1. InGa3Al2P6 in P3m1: GFN1-xTB (tight binding) compression modulus 71 GPa
2. NiO in Fm-3m: r2SCAN (remark: not the ground state; doubtful) compression modulus 216 GPa; vs lab value: bulk modulus = 191 GPa
3. simple cubic elemental antimony: vdW-DF-cx compression modulus 62 GPa; vs lab value: Sb (R-3m): bulk modulus = 41.1 GPa (298 K)
4. α-hafnium metal: PBE compression modulus 109 GPa; vs lab value: bulk modulus = 110 GPa (hexagonal)
5. WPt3Si4 in Pm: PET-OMAD-S (machine-learned potential) compression modulus 191 GPa
6. Ce2TiO6 in P-3m1: SevenNet-l3i5 (machine-learned potential) compression modulus 183 GPa
7. zincblende gallium monoarsenide: PBEsol compression modulus 69 GPa; vs lab value: bulk modulus = 75 GPa (cubic)
8. ordered MgGe0.5Si0.5O3 in R3: MACE-MPA-0+D3(BJ) (machine-learned potential) compression modulus 186 GPa